Simulation summary

Sc2PbHfO6 (R3), V_O⁰ (site 2 of 2), pure-element reservoirs, 40-atom supercell
functional: MACE-MPA-0 (machine-learned potential)
ΔEf: 5.51 eV

Y2Ru3PtSi4 (P-4m2), V_Ru⁰ (site 1 of 3), pure-element reservoirs, 30-atom supercell
functional: PET-MAD-S 1.6 (machine-learned potential)
ΔEf: 2.49 eV

ordered Mg0.625Cd0.375S (P-4), Mg_i⁰, pure-element reservoirs, 32-atom supercell
functional: SCAN
remark: doubtful: it includes the strain energy of another functional's geometry
ΔEf: 1.83 eV

Hf3Ta2C5 (C2/m), neutral Hf vacancy (site 1 of 2), 30-atom cell, from the pure elements
functional: LDA
remark: doubtful: it includes the strain energy of another functional's geometry
ΔEf: 7.31 eV

ScZr3Zn8 (P3m1), Sc_Zr⁰ (next to 12 Zn and 4 Zr), pure-element reservoirs, 36-atom supercell
functional: SG4
remark: doubtful: it includes the strain energy of another functional's geometry
ΔEf: -0.02 eV

Mg2ScZn9 (C2/m), B_i⁰, pure-element reservoirs, 36-atom supercell
functional: r2SCAN+D3(BJ)
ΔEf: 2.35 eV

ordered Si0.5Sn0.5 (Fmmm), Sn_Si⁰, 48-atom simulation cell, Si-rich chemical potentials
functional: PBEsol
ΔEf: -0.59 eV

BaRh3Ge2 (Imma), V_Rh⁰ (site 1 of 2), pure-element reservoirs, 36-atom supercell
functional: HSE06
remark: doubtful: it includes the strain energy of another functional's geometry
ΔEf: 1.58 eV

Sr2Mg5Si3 (P4mm), H_i⁰, pure-element reservoirs, 30-atom supercell
functional: HSE06
remark: doubtful: it includes the strain energy of another functional's geometry
ΔEf: -0.25 eV

In2Ga2S3Se3 (Cm), Ga_i⁰, pure-element reservoirs, 30-atom supercell
functional: PET-MAD-S 1.6+D3(BJ) (machine-learned potential)
ΔEf: 0.01 eV

Ba4SrB3N6 (Im-3m), V_Ba⁰, pure-element reservoirs, 28-atom supercell
functional: LDA
ΔEf: 0.71 eV

Rh3Ni (I4/mmm), V_Ni⁰, 32-atom simulation cell, Rh-rich chemical potentials
functional: SevenNet-0 (machine-learned potential)
ΔEf: 1.39 eV

Ba2MnS3 (Pnma), neutral Mn vacancy, 48-atom cell, from the pure elements
functional: PET-OMat-S (machine-learned potential)
remark: not the ground state
ΔEf: 1.72 eV

Ta2TiO6 (P4_2/mnm), V_Ti⁰, pure-element reservoirs, 36-atom supercell
functional: MACE-MPA-0 (machine-learned potential)
ΔEf: 1.27 eV

Sc3InAl3N7 (Cm), O_i⁰, pure-element reservoirs, 42-atom supercell
functional: r²SCAN
ΔEf: 0.10 eV

Ba3ScZr2O9 (P-3m1), V_O⁰ (next to 1 Sc and 1 Zr), pure-element reservoirs, 30-atom supercell
functional: HSE06
remark: doubtful: it includes the strain energy of another functional's geometry
ΔEf: -1.37 eV